* LiGe2P3 in Cm: PBEsol (remark: doubtful: it relaxed to a cell whose proportions differ from the given one's by over 8%) formation energy -0.09 eV/atom
* SrGeCl6 in R-3m: SCAN (remark: doubtful: it includes the strain energy of another functional's geometry) formation energy -1.57 eV/atom